Calculated properties

Vacancy-assisted Ru migration in MoP (space group P-6m2) (replacing phosphorus, with a phosphorus-site vacancy as its partner) was studied in r2SCAN meta-GGA, where its Bader charge of Ru (in the lowest state) equals -0.26 e, its magnetic moment of Ru (in the lowest state) equals 0.0 μB, its relaxation volume (in the lowest state) equals -3.0 Å³, its shortest Ru-P distance (in the lowest state) equals 2.33 Å and its shortest Ru-Mo distance (in the lowest state) equals 2.45 Å.

an isolated neutral B–La atom pair (lowest-energy state found, zero impact parameter, as a function of c.m. collision energy) was studied in scalar-relativistic PBE0 (remark: not checked against measurements), where its distance of closest approach (at 1 eV) equals 1.587 Å, its distance of closest approach (at 3 eV) equals 1.502 Å, its distance of closest approach (at 10 eV) equals 1.329 Å, its distance of closest approach (at 30 eV) equals 1.124 Å, its distance of closest approach (at 100 eV) equals 0.865 Å and its distance of closest approach (at 300 eV) equals 0.627 Å.

Within HSE06 on r2SCAN+rVV10 geometries, Sr-substituted polar orthorhombic ZrO2 with Sr on 3.12% of cation sites and 1.56% of the O sites vacant to compensate it (epitaxially strained to the (111) plane of the polar phase at -1% biaxial strain, in its own lowest-energy orientation, single Zr31SrO63 SQS) (remark: not checked against measurements) is found to have an energy relative to the polar Pca21 film of 0.0 meV per formula unit.

Within r2SCAN meta-GGA, an In atom (neighbours O at 2.00, 2.06, 2.11 and 2.23 Å; nearest metal In at 3.28 Å; 2.29 Å from the defect) at an O vacancy (charge +2; the missing O was bonded to 4 In; nearest metals In at 2.1 Å, In at 2.3 Å, In at 2.7 Å, In at 2.9 Å and In at 3.2 Å) in amorphous phase of In-Ga-Zn-O with 10:1:1 cation stoichiometry (remark: not checked against measurements; a learned potential made the glass; without the cell's charged background, about 0.2 eV higher per unit of positive charge; with the core hole its sign may differ) is found to have an initial-state In 1s binding-energy shift (relative to its element's mean in the defect-free film) of 0.64 eV and an initial-state In 1s binding-energy shift (relative to the same atom without the defect) of 0.71 eV.

*SiH3I → *SiH3 + *I on the Si/Ti-terminated Ti5Si3(0001) facet was studied in rev-vdW-DF2 (remark: this method missed its lab check; the program warned about an electronic state; it probably has a faster way to split), where its energy of the transition state relative to the gas-phase reactant equals -2.44 eV.

Within ωB97M-V/SMD//B3LYP-D4, F⁻-induced Ge–O bond scission in the GeO2 model cluster Ge(OGeH3)(OH)2-OGeH3 in water (explicit solvation by 3 further H2O, 1 mol dm⁻³ etchant, by an associative mechanism) (remark: this method missed its lab check; the change with temperature is unreliable) is found to have a Gibbs energy barrier at 80 °C (largest rise from the reactants or any minimum reached first) of 84.1 kJ/mol and a log10 of the Eyring rate per bond in s⁻¹ (80 °C, 1 mol/L of etchant) of 0.4.

Within ωB97M-V//ωB97X-D3(BJ), the reaction AsH(OH)(g) + e⁻ → AsH⁺(g) + OH(g) + 2e⁻ (remark: not checked against measurements) is found to have a thermochemical threshold energy at 0 K of 12.70 eV.

SiF2I2* -> SiFI2* + F* on PtSi(011) with Si termination, in the b < a < c setting was studied in r2SCAN+rVV10//rev-vdW-DF2 (remark: the same calculation in rev-vdW-DF2 missed its lab check; a lower path, on which other bonds change too, may exist; further bonds break past the saddle), where its activation barrier from the adsorbed reactant equals 0.76 eV and its energy of the transition state relative to the gas-phase reactant equals 0.21 eV.

Within rev-vdW-DF2, Al in place of one Ti atom 1.8 Å below the Si-terminated C54-TiSi2(111) surface (axes a < b < c) (remark: this method missed its lab check on pure metals; the clean surface is partly reconstructed) is found to have a substitution energy (Al taken from solid Al, Ti returned to solid Ti) of 2.43 eV and a segregation energy (from the like site 4.7 Å deep, negative if this site is favored) of -0.53 eV.

Within r2SCAN + Landauer transport, O at the Σ3 (111)[1-10] symmetric tilt grain boundary (coherent twin) in fcc Rh (interstitial, 5.33 solute atoms per nm²) (remark: this method missed its lab check on pure metals' clean boundaries; the solute hardly binds there; the solute's site lies off the boundary plane; may not be converged) is found to have a specific resistance added to the clean boundary's of 0.412 fΩ m², a specific resistance of 0.486 fΩ m², a mean electron reflection probability of 51.9 % and a Landauer conductance per area of 1.067 ×10¹⁵ S/m².

Within optB88-vdW//rev-vdW-DF2, Si3H8(ads) on HfSi(210) (Si-term., b < c < a) (remark: the same calculation in rev-vdW-DF2 missed its lab check on binding energies; an adsorbate has partly split) is found to have a harmonic free energy of adsorption at 10 Pa (200 °C) of -0.78 eV, a harmonic free energy of adsorption at 10 Pa (300 °C) of -0.47 eV and a harmonic free energy of adsorption at 10 Pa (400 °C) of -0.16 eV.

Within PBE0-D3(BJ)//ωB97X-D3(BJ), the gas-phase ligand exchange SiH3N(CH3)2 + SiH3N(CH3)2 → SiH2(N(CH3)2)2 + SiH4 (remark: not checked against measurements) is found to have a reaction enthalpy at 298 K of -26.3 kJ/mol.

Within r2SCAN meta-GGA, an O atom (bonded to 3 In and 1 Zn; 3.82 Å from the defect) at interstitial H (charge -1; as a hydroxyl; nearest metals Zn at 2.1 Å, In at 2.5 Å, In at 2.5 Å, In at 2.6 Å and In at 3.2 Å) in amorphous In-Zn oxide (In:Zn = 5:1) (remark: not checked against measurements; a learned potential made the glass; it may ionize in a larger cell; metals trap two of the electrons, and in HSE06 such forms are almost never as stable as charge +1; without the cell's charged background, about 0.2 eV higher per unit of positive charge; with the core hole its sign may differ) is found to have an initial-state O 1s binding-energy shift (relative to its element's mean in the defect-free film) of -0.82 eV and an initial-state O 1s binding-energy shift (relative to the same atom without the defect) of 0.04 eV.

F on O's site next to F on O's site in alpha-Al2O3 (space group R-3c) (in its lowest form at each charge) was studied in DD-r2SCAN (remark: not checked against measurements), where its transition level above valence band (0/-2) equals 9.05 eV, its pressure coefficient of the transition level's height above the valence band (0/-2) equals 14 meV/GPa and its pressure coefficient of the transition level's depth below the conduction band (0/-2) equals 37 meV/GPa.

The removal of one surface atom as H2O(g) on MgO(111) (hydroxylated, initial bridging OH: 13.1 nm⁻², HF adsorbed: 1.1 nm⁻²) (0.92 nm² supercell) was studied in r2SCAN+rVV10 (remark: not checked against measurements; a rebuilt layer, which a real surface needn't reach; an upper bound), where its removal energy (at the easiest site found, with any ligands taken from the surface) equals 0.62 eV.

an N dangling bond (backed by three Ga) with added H near the interface of Al2SiO5 on GaN(0001) (1.2 Å into the GaN from interface 2, the N face, (000-1), of GaN against Al2SiO5) was studied in r2SCAN meta-GGA (remark: one site in one model; shallow levels aren't counted; a lower structure may be missing), where its stable charge with the Fermi level at the VBM of GaN equals 1 e and its stable charge with the Fermi level at the CBM of GaN equals 0.00 e.

the third transition state in the aqueous cleavage of the Si-C bond of Si(OH)3-C≡CH (a cluster model of a low-k film, as made or after a plasma) by F⁻ (3 further explicit waters, etchant at 1 mol/L, associative path; at this point: 2 H transfers) was studied in B3LYP-D4/C-PCM, where its Si-C distance (bond to the leaving group) equals 3.786 Å and its magnitude of the imaginary frequency equals 674 cm-1.

Within CCSD(T)//ωB97X-D3(BJ), the gas-phase ion-pair formation e⁻ + GeF(NH2) → Ge(NH2)⁺ + F⁻ + e⁻ (remark: not checked against measurements) is found to have a thermochemical threshold energy at 0 K of 9.02 eV.

O interstitial in 5:1:3 (In:Ga:Zn) amorphous In-Ga-Zn oxide (EF at the CBM, referenced to ½O2) was studied in r2SCAN meta-GGA (remark: a learned potential made the glass; not checked against measurements, and a related check on crystals missed), where its standard deviation over sites of the formation energy (charge 0) equals 0.24 eV and its standard deviation over sites of the formation energy (charge -2) equals 0.40 eV.

A Ga atom (bonded to 5 O at 1.84 to 2.16 Å) in amorphous In-Ga-Zn oxide (In:Ga:Zn = 1:3:2) (defect-free, quenched sample 4) was studied in r2SCAN meta-GGA (remark: such values missed their lab check; a learned potential made the glass), where its quadrupole coupling C_Q of ⁷¹Ga equals 22.4 MHz and its field-gradient asymmetry η equals 0.46.

Within DFT-LDA, perovskite-phase CaTiO3 with Ca and O vacancies (1 and 1, respectively, per 8 formula units) (unstressed, most stable arrangement identified, Pm space group, pseudo-cubic notation with a ≤ b ≤ c) (remark: not checked against measurements; functionals give different space groups) is found to have a lattice constant a of 3.750 Å, a lattice constant b of 3.772 Å, a lattice constant c of 3.789 Å, a volume per formula unit of 53.59 Å³, a mean bond angle at the anions that join octahedra of 154.0 degrees and a largest deviation of a cell angle from 90° of 1.2 degrees.

Within PBEsol on r2SCAN+rVV10 geometries, a shorted capacitor of tetragonal (P4mm) KNbO3 (001) between TiC(001) electrodes (16 cation planes thick, ending in NbO2 below and KO above, rock-salt TiC strained to fit the film, abrupt single-domain model, at the bottom electrode) (remark: the same calculation in r2SCAN+rVV10 missed its lab check; the electrode is strained by up to 8.1%; sensitive to the k-mesh; carriers spilled into the film in r2SCAN+rVV10, so barriers and fields reflect a pinned band edge, not the interface; includes any change in the interface's bonding) is found to have a change in the electron barrier on polarization switching (pointing away from the electrode minus toward it) of 0.48 eV.

Within r2SCAN meta-GGA, a Zn atom (bonded to 4 O; 2.58 Å from the defect) at interstitial H (charge +1; as a hydroxyl; nearest metals Ga at 2.4 Å, Zn at 2.6 Å, Zn at 2.7 Å, Zn at 2.8 Å and Ga at 3.2 Å) in amorphous phase of In-Ga-Zn-O with 1:3:6 cation stoichiometry (remark: not checked against measurements; a learned potential made the glass; without the cell's charged background, about 0.2 eV higher per unit of positive charge; with the core hole its sign may differ) is found to have an initial-state Zn 1s binding-energy shift (relative to its element's mean in the defect-free film) of -0.03 eV and an initial-state Zn 1s binding-energy shift (relative to the same atom without the defect) of 0.11 eV.

Within r2SCAN with spin–orbit coupling + Boltzmann transport with a constant mean free path, NbPSe (space group Immm) (r2SCAN-relaxed structure, a < b < c) (remark: not checked against measurements) is found to have a transverse orbital magnetoresistance Δρ/ρ (averaged over three axes, with field times mean free path at 100 T nm) of 1.4 %, a transverse orbital magnetoresistance Δρ/ρ (averaged over three axes, with field times mean free path at 1000 T nm) of 48 %, a longitudinal orbital magnetoresistance Δρ/ρ (averaged over three axes, with field times mean free path at 100 T nm) of 0.24 % and a longitudinal orbital magnetoresistance Δρ/ρ (averaged over three axes, with field times mean free path at 1000 T nm) of 6.9 %.